First-principles data

PBEsol on HSE06 geometries gives a nitrogen-for-arsenic substitution neighboring a selenium-for-arsenic substitution (N_As–Se_As) in GaAs (charge 0, spin 1/2, about Cs symmetry, nucleus: Ga with 1 N at 2.07 Å and 3 As at 2.49 to 2.50 Å, 3.29 Å from the atom with the most spin) (remark: this charge is never the stable one; the cell is far too small for this state) a Voronoi atomic spin population ρ of 0.022 electrons.
DFT-r2SCAN gives polar orthorhombic Hf0.25Zr0.75O2 (space group 29) with cation-site Sr at 6.25% and compensating O vacancies on 3.12% of the O sublattice (zero stress, one Zr23Hf7Sr2O62 special quasirandom structure (SQS)) (remark: not checked against measurements) a lattice parameter a of 5.301 angstrom, a cell length b of 5.068 angstrom and a unit-cell dimension along the c axis of 5.140 angstrom.
HISS gives N on O's site near the interface of amorphous Al2O3 on amorphous InGa3Zn2O8 (0.2 Å into the amorphous InGa3Zn2O8 from interface 1) (remark: one site in one model; a nearby site is lower; a lower state of another sort isn't counted; includes a wider rearrangement of the stack; an unsure charge correction; the same calculation in HSE06 missed its lab check) a thermodynamic charge-state transition energy (+5/+4) measured from the valence band top of amorphous InGa3Zn2O8 of 1.72 eV and a thermodynamic charge-state transition energy (+4/+3) measured from the valence band top of amorphous InGa3Zn2O8 of 2.24 eV.
rev-vdW-DF2 with HSE06 band edges predicts that sodium in an interstitial position (Na_i) in orthorhombic PbZrO3 (Δμi = 0 for all elements, relative to the elemental phases) (remark: a lower state may be missing; not checked against measurements) has a formation energy for EF in the middle of the band gap of 0.28 eV and an equilibrium charge state for a mid-gap Fermi level of 1 e.
DFT-r2SCAN predicts that an O atom (bonded to 2 In and 1 Ga; to 3 In and 1 Ga without the defect; 3.32 Å from the defect) at interstitial H (charge -1; as a hydroxyl; nearest metals Ga at 2.5 Å, Ga at 2.5 Å, In at 2.6 Å, In at 2.7 Å and In at 2.8 Å) in amorphous multicomponent oxide with In, Ga and Zn cations in a mole ratio of 4:1:1 (remark: not checked against measurements; a learned potential made the glass; the structure isn't a minimum in HSE06; metals trap two of the electrons, and in HSE06 such forms are almost never as stable as charge +1; without the cell's charged background, about 0.2 eV higher per unit of positive charge; with the core hole its sign may differ) has an initial-state chemical shift of the O 1s binding energy from its mean in the defect-free film of -0.44 eV and an O 1s binding energy shift in the initial-state approximation, relative to the same atom without the defect of -1.29 eV.
DFT-r2SCAN predicts that a Ga atom (bonded to 4 O; 2.86 Å from the defect) at an O vacancy holding two H (charge 0; as two H on metals; the missing O was bonded to 2 Ga and 1 Zn; nearest metals Ga at 1.7 Å, Ga at 2.9 Å, Ga at 3.1 Å, Zn at 3.6 Å and Ga at 3.7 Å) in amorphous Ga-Zn-O with Ga:Zn = 1:1 (remark: not checked against measurements; a learned potential made the glass; includes a lasting rearrangement of the glass; with the core hole its sign may differ) has an initial-state chemical shift of the Ga 1s binding energy from its mean in the defect-free film of 0.63 eV and a Ga 1s binding energy shift in the initial-state approximation, relative to the same atom without the defect of 0.22 eV.
HSE06 on r2SCAN geometries gives an O atom (bonded to 2 In and 2 Zn; 3.47 Å from the defect) at an O vacancy holding two H (charge 0; as two H on metals; the missing O was bonded to 3 In; nearest metals In at 1.9 Å, In at 2.1 Å, In at 2.3 Å, In at 3.1 Å and Ga at 3.4 Å) in amorphous multicomponent oxide with In, Ga and Zn cations in a mole ratio of 2:1:1 (remark: such values missed their lab check; a learned potential made the glass) a ¹⁷O quadrupolar coupling constant C_Q of -1.16 MHz.
HSE06 (partly with r2SCAN force constants) + T-matrix and Boltzmann transport gives In on Zn's site in ZnTe (F-43m) (charge +1, no free-carrier scattering, 1e20 defects/cm³) (remark: the same calculation in r2SCAN missed its lab check on dopants that give free carriers; the change in the bonds probably reaches beyond the atoms calculated) a phonon thermal conductivity at 300 K with the defect's mass mismatch but unchanged force constants of 16.5 W/mK.
r2SCAN-D4//ωB97X-D3(BJ) gives the gas-phase protolysis MoH2(EtCp)2 + HCOOH → MoH2(EtCp)(HCOO) + EtCpH (EtCpH: 1-ethylcyclopentadiene) (remark: the same calculation in ωB97M-V missed its lab check on transition metals' reaction enthalpies) an enthalpy of reaction at 298 K of 136.1 kJ mol⁻¹.
HISS + one-dimensional multiphonon theory with HSE06 coupling predicts that an oxygen divacancy (V_O–V_O) in ordered Hf0.5Zr0.5O2 (Pc) (O sites coordinated by 2 Hf + 1 Zr (mean bond 2.11 Å) and by 2 Hf + 2 Zr (mean bond 2.19 Å), magnetic moment 1 μB for q = -1 and 0 μB for q = -2, q = -1 in its metastable geometry) (remark: one charge is never the lowest (negative U); such values missed their lab check badly, and real capture can be far faster) has a direct multiphonon electron capture cross-section at 300 K, charge state -1 of 9.4e-16 cm².
r2SCAN with a full core hole gives an O atom (neighbours Ga at 1.84 Å (which has 4 O), Ga at 1.92 Å (5 O), Ga at 1.98 Å (6 O)) in amorphous In-Ga-O with In:Ga = 1:2 (defect-free, melt-quenched sample 4, broadened by 1 eV, energy scale aligned to the experimental peak of ZnO) (remark: such values missed their lab check; a learned potential made the glass) an O K-edge XANES onset energy at σ = 0.25 Mb of 532.80 eV, an E_centroid (O K-edge XAS, 528–548 eV) of 538.92 eV, a position of the 1st of 3 absorption peaks at the O K edge of 534.6 eV, an absorption peak position E_peak at the O K edge (peak 2 of 3) of 539.9 eV and a photon energy at the 3rd of 3 O K-edge absorption maxima of 545.1 eV.
DFT-HSE06 predicts that Zn_Hf defect near the interface between amorphous HfO2 and the amorphous InGaZnO4 beneath it (in a-HfO2 at 2.6 Å from interface 2, site with 6 bonds to O, EF set at the a-InGaZnO4 valence-band edge, against hcp Zn and hcp Hf phases) (remark: one site in one model; includes a wider rearrangement of the stack; a hybrid's energy for a metal is a doubtful reference; not checked against measurements) has a defect formation energy E_f for q = 0 of 8.96 eV.
RPBE on r2SCAN geometries gives one impact of a neutral 25 eV Ar atom on α-cristobalite SiO2 (101) with 4.9 Q3 silanols/nm², after 4.9 HCl/nm² was added (incident along the normal, aimed at a point 0.1 Å from the highest Si atom, on a line that passes 1.42 Å from Cl 2.3 Å above the top and 0.07 Å from H 0.8 Å above the top, slab at 0 K, at the moment of the greatest force on the projectile) (remark: not checked against measurements; one trajectory, not a mean) a P.E. w.r.t. the resting slab and a non-interacting projectile of 5.84 eV.
ωB97M-V/C-PCM//B3LYP-D4 gives the aqueous cleavage of the Hf-O bond of Hf(OH)3-OTi(OH)3 (a cluster model of doped or mixed HfO2) by HF2⁻ (3 further explicit waters, etchant at 1 mol/L, an alternative to the lowest path found, a path on which the metal first binds the new group) (remark: this method missed its lab check; the metal has fewer neighbors than in many solids, so may react far more easily than its film; the metal may hold too few waters; ωB97M-V's barriers on metals are below measured ones; forms with a further bridge, which can be much lower, were left out) a ΔG‡(25 °C, largest rise from reactants or any earlier minimum) of 93.6 kJ mol⁻¹.
r2SCAN on HSE06 geometries predicts that a vanadium-for-hafnium substitution in zircon-type HfSiO4 (charge -1, spin 1, about Cs symmetry, nucleus: O with 1 Si at 1.62 Å, 1 Hf at 2.10 Å and 1 V at 2.28 Å, 2.28 Å from the atom with the most spin) has a Voronoi atomic spin population ρ of -0.008 electrons.
DFT-r2SCAN predicts that a chromium-for-lanthanum substitution (Cr_La) in hexagonal La2O3 (P-3m1) (net magnetization 0 μB (q = +3), 1 μB (q = +2)) (remark: such values missed their lab check) has a structural relaxation energy of the q = +3 state from the atomic positions of the q = +2 state of 0.94 eV, a mean number of phonons emitted (Huang–Rhys factor) on relaxing in charge state +3 from the charge +2 geometry of 30, a 1D effective phonon energy ħΩ, charge +3, +3/+2 CCD of 25 meV, a structural relaxation energy of the q = +2 state from the atomic positions of the q = +3 state of 1.02 eV, a mean number of phonons emitted (Huang–Rhys factor) on relaxing in charge state +2 from the charge +3 geometry of 32 and a 1D effective phonon energy ħΩ, charge +2, +3/+2 CCD of 27 meV.
HSE06 on r2SCAN geometries gives an O atom (bonded to 2 Ga and 1 Zn at 1.85 to 1.99 Å) in amorphous Ga-Zn-O with Ga:Zn = 2:1 (undefected host, quenched structure no. 8) (remark: such values missed their lab check; a learned potential made the glass; the sign means little, as η is near 1) a ¹⁷O quadrupolar coupling constant C_Q of -6.05 MHz.
DFT-HSE06 gives a complex of one nitrogen vacancy and 2 fluorine atoms near the interface of SiO2 on the polar surfaces of GaN (1.3 Å from the SiO2/Ga-face GaN(0001) interface (interface 1), on the GaN side) (remark: one site in one model) a total spin magnetic moment (q = +1) of 0.00 μB.
DFT-r2SCAN gives InGaZnO4 (space group R3m) doped with 1.4×10²¹ cm⁻³ Sc on 11.1% of the Zn sites (crystal with separate Ga and Zn layers, neutral dopants in a periodic supercell, undoped r2SCAN lattice parameters, without SOC) (remark: the same calculation in HSE06 missed its lab check) a calculated change in Eg with doping (host-like valence edge to host-like conduction edge) of 0.179 eV.
one-shot HSE06 on r2SCAN+rVV10 orbitals and geometries predicts that an unsupported (011) nanosheet comprising 8 cationic layers of orthorhombic Pca21-ZrO2 (polar axis [001], substitutions of 2 Cl for one O, 1 per side per 38 Å², surfaces named by the polarization before relaxation) (remark: not checked against measurements; the film left that phase as it relaxed, and what it became depends on the search; the bare film is only metastable) has a ΔE_rxn per O exchanged for 2 Cl (clean-slab reference, HCl consumed, H2O formed, negative if favored) of -2.422 eV.
binary-encounter-Bethe (BEB) theory on G0W0 levels//ωB97X-D3(BJ) predicts that gaseous PdCl2(tmeda) (name: dichloro(tetramethylethylenediamine)palladium) (remark: not checked against measurements) has a total electron-impact ionization cross section at 70 eV of 36.8 Å², a total electron-impact ionization cross section at 100 eV of 35.7 Å², a total electron-impact ionization cross section at 200 eV of 28.4 Å², a total electron-impact ionization cross section at 500 eV of 16.7 Å² and a total electron-impact ionization cross section at 1000 eV of 10.1 Å².
DFT-HSE06 gives N on O's site near the interface of amorphous Al2O3 on amorphous In3GaZn2O8 (2.4 Å into the amorphous In3GaZn2O8 from interface 1, at a site bonded to 2 Ga + 1 Zn) (remark: one site in one model) a total spin magnetic moment (q = +4) of 1 μB, a minimum bond length at the N atom (N–O bond), charge state +4 of 1.257 angstrom, an IAO partial charge on N (charge state +4) of 0.12 e and a Hirshfeld spin population of the most spin-polarized atom, N, charge state +4 of 0.51 μB.
DFT-r2SCAN predicts that a Ga atom (neighbours O at 1.83, 1.84, 1.86 and 1.91 Å; nearest metal In at 3.02 Å; 5.27 Å from the defect) at an O vacancy holding one H (charge 0; as H on metal; the missing O was bonded to 1 In and 2 Zn; nearest metals Zn at 1.5 Å, Zn at 2.2 Å, In at 2.3 Å, Ga at 3.0 Å and Zn at 3.4 Å) in underdense amorphous InGaZnO4 of density 5.53 g/cm³ (remark: a learned potential made the glass; it may ionize in a larger cell; this form is never the stable one in HSE06) has a local s spin magnetization inside the PAW sphere of 0.003 electrons, a l = 1 projected spin population in the atom's PAW augmentation sphere of 0.003 electrons and a l = 2 spin population in the atom's PAW augmentation sphere of 0.001 electrons.
HSE06 on r2SCAN geometries predicts that an O atom (bonded to 2 In and 2 Zn; 2.86 Å from the defect) at interstitial H (charge -1; as H on metal; nearest metals In at 1.8 Å, Zn at 2.5 Å, Zn at 2.6 Å, Zn at 2.7 Å and Zn at 3.2 Å) in amorphous In-Zn-O with In:Zn = 1:3 (remark: such values missed their lab check; a learned potential made the glass; usually not the lowest form at this charge) has a ¹⁷O quadrupolar coupling constant C_Q of -2.56 MHz.
DFT-HSE06 predicts that a missing In atom near the Al2O3/InP(001) interface, In-terminated on the InP side (distance into InP from interface 1 of 0.2 Å, interface 1 being the upper (001) face of InP with cation termination, against Al2O3, neighbours 3 O + 2 P) (remark: one site in one model; a metastable level; includes a wider rearrangement of the stack; not converged with the cell's size; this method missed its lab check; includes rebonding) has a vertical CTL from q = -1 to q = 0 with respect to the InP VBM of 0.17 eV, an ionic relaxation energy in charge state 0 after a vertical transition from charge state -1 of 0.83 eV and a mass-weighted structural difference between the equilibrium geometries in charge states 0 and -1 of 11.5 amu^½ Å.
r2SCAN+rVV10//rev-vdW-DF2 gives the surface reaction Co(Me-amd)* -> Co* + Me-amd* on cobalt (0001) (Me-amd: N,N'-dimethylacetamidinate) (remark: the same calculation in rev-vdW-DF2 missed its lab check; the saddle has no imaginary mode on a rigid slab) a transition-state energy relative to the adsorbed reactant of 0.31 eV.
optB86b-vdW on r2SCAN geometries gives vacancy-mediated palladium diffusion in HfN (Fm-3m) (Hf sublattice, paired with V_Hf, rich limits at the elemental references or the onset of spontaneous vacancy formation, other compounds not considered) (remark: the same calculation in r2SCAN missed its lab check; diffusion in real samples may be far faster) a diffusion activation energy at the equilibrium vacancy concentration under Hf-rich conditions of 4.64 eV and a diffusion activation energy at the equilibrium vacancy concentration under N-rich conditions of 2.99 eV.
rev-vdW-DF2 predicts that (allyl)(cyclopentadienyl)palladium adsorbed on bare Cu(111) (coverage 1.14 per nm², intact) (remark: the same calculation in r2SCAN+rVV10 missed its lab check; partly dissociated, with a bond stretched by over 18%) has an electronic adsorption energy ΔE_ads, exothermic negative of -1.36 eV.
r2SCAN molecular dynamics gives the recoil ejection of W from the surface of bare WC(0001), ending in W (kick along the outward normal to the W atom, which has 3 W-C bonds to the surface and is outermost, 0.88 nm² cell at 0 K) (remark: not checked against measurements; the free atom's calculated spin isn't the real one's) a minimum recoil energy for ejection of 12.9 eV and a recoil threshold in units of the frozen-atom removal energy of 1.04.
DD-PBE0 on r2SCAN geometries predicts that amorphous SiOₓ (x = 1.5) containing one interstitial Co atom (+1 charge state, Fermi level at the middle of the gap, averaged over supercells using the most stable site in each) (remark: not checked against measurements; the glass is a bond-switching model; this method may prefer other sites) has an insertion energy relative to an isolated Co atom of 0.01 eV.
r2SCAN ΔSCF on r2SCAN+rVV10 geometries gives a surface O atom (bonded to Ti, and to Zr of the adsorbate; level with the adsorbate-free surface's top heavy atom) beside reacted Zr(NMe2)4 (turned into C8H26N4Zr (with H2 from the slab, on O)) on hydroxylated anatase TiO2(001), with 4.7 terminal OH per nm² (coverage 0.78 per nm²) (remark: its lab check passed, but had no case like this; the real surface's full reconstruction is left out; other products may be lower) a BE(O 1s) relative to E_vac of the surface prior to adsorption (single-line experimental calibration) of 535.34 eV, a XPS chemical shift of O 1s from the substrate component of -0.31 eV, an O 1s initial-state shift vs. the substrate line of -0.55 eV and a core-hole screening contribution to the O 1s BE shift relative to the substrate signal of 0.24 eV.
DD-r2SCAN predicts that Ca on Hf's site next to a vacancy of O in monoclinic HfO2 (P21/c) (in its lowest form at each charge) (remark: not checked against measurements) has a ΔV_rel (q = -2, EF = EV) of 7.6 Å3, a relaxation volume ΔV_rel of the -2 charge state, Fermi energy at the conduction band edge of 5.1 Å3, a rate of change of the formation energy with equibiaxial tensile strain in (001), charge -2, Fermi level at the top of the valence band of -173 meV/% and a dE_f/dε (uniaxial stress ∥ [100], tensile ε > 0, q = -2, EF = E_VBM) of -119 meV/%.